First-principles data

Compound; Space group; Theory; Result
CoGaMg; Pmmm; DFT (r2SCAN); "3d-projected local density of states at the Fermi level per eV per cobalt atom 0.019; 4s-projected local density of states at the Fermi level per eV per gallium atom 0.00; 4p-projected local density of states at the Fermi level per eV per gallium atom 0.006"
Ba2CuHfS5; Cmc21; r2SCAN+rVV10; "5d-projected local density of states at the Fermi level per eV per barium atom 0.046; 3d-projected local density of states at the Fermi level per eV per copper atom 0.90; 5d-projected local density of states at the Fermi level per eV per hafnium atom 0.065; 3p-projected local density of states at the Fermi level per eV per sulfur atom 0.42"
Ba2GaSi; Amm2; DFT (r2SCAN); "5d-projected local density of states at the Fermi level per eV per barium atom 0.52; 4s-projected local density of states at the Fermi level per eV per gallium atom 0.018; 4p-projected local density of states at the Fermi level per eV per gallium atom 0.59; 3p-projected local density of states at the Fermi level per eV per silicon atom 0.16"
AgIn2Y2; P4/mbm; DFT (r2SCAN); "4d-projected local density of states at the Fermi level per eV per yttrium atom 1.02; 4d-projected local density of states at the Fermi level per eV per silver atom 0.066; 5s-projected local density of states at the Fermi level per eV per indium atom 0.025; 5p-projected local density of states at the Fermi level per eV per indium atom 0.36"
Sc2Ir5InB2; P4/mbm; DFT (r2SCAN); "3d-projected local density of states at the Fermi level per eV per scandium atom 0.13; 5d-projected local density of states at the Fermi level per eV per iridium atom 0.15; 5s-projected local density of states at the Fermi level per eV per indium atom 0.006; 5p-projected local density of states at the Fermi level per eV per indium atom 0.064; 2p-projected local density of states at the Fermi level per eV per boron atom 0.070"
Co6Hf5Ta; Immm; DFT (r2SCAN); "5d-projected local density of states at the Fermi level per eV per hafnium atom 0.56; 5d-projected local density of states at the Fermi level per eV per tantalum atom 1.24; 3d-projected local density of states at the Fermi level per eV per cobalt atom 0.20"
Bi2GaSn; P4/mmm; r2SCAN+rVV10; "4s-projected local density of states at the Fermi level per eV per gallium atom 0.11; 4p-projected local density of states at the Fermi level per eV per gallium atom 0.22; 5s-projected local density of states at the Fermi level per eV per tin atom 0.081; 5p-projected local density of states at the Fermi level per eV per tin atom 0.51; 6s-projected local density of states at the Fermi level per eV per bismuth atom 0.040; 6p-projected local density of states at the Fermi level per eV per bismuth atom 0.51"
B2CaLaNi6Pd2; P6/mmm; DFT (r2SCAN); "3d-projected local density of states at the Fermi level per eV per calcium atom 0.18; 5d-projected local density of states at the Fermi level per eV per lanthanum atom 0.26; 4f-projected local density of states at the Fermi level per eV per lanthanum atom 0.031; 3d-projected local density of states at the Fermi level per eV per nickel atom 0.29; 4d-projected local density of states at the Fermi level per eV per palladium atom 0.25; 2p-projected local density of states at the Fermi level per eV per boron atom 0.21"
Ga2TiZr2; Immm; DFT (r2SCAN); "4d-projected local density of states at the Fermi level per eV per zirconium atom 0.74; 3d-projected local density of states at the Fermi level per eV per titanium atom 1.00; 4s-projected local density of states at the Fermi level per eV per gallium atom 0.014; 4p-projected local density of states at the Fermi level per eV per gallium atom 0.20"
AlMgSc2; P4/mmm; DFT (r2SCAN); "3d-projected local density of states at the Fermi level per eV per scandium atom 0.73; 3p-projected local density of states at the Fermi level per eV per aluminum atom 0.12"
Co6Sc5Zr; Cmmm; DFT (r2SCAN); "3d-projected local density of states at the Fermi level per eV per scandium atom 0.27; 4d-projected local density of states at the Fermi level per eV per zirconium atom 0.43; 3d-projected local density of states at the Fermi level per eV per cobalt atom 0.16"
Ca8InSn2; C2/m; DFT (r2SCAN); "3d-projected local density of states at the Fermi level per eV per calcium atom 0.41; 5s-projected local density of states at the Fermi level per eV per indium atom 0.020; 5p-projected local density of states at the Fermi level per eV per indium atom 0.23; 5s-projected local density of states at the Fermi level per eV per tin atom 0.014; 5p-projected local density of states at the Fermi level per eV per tin atom 0.10"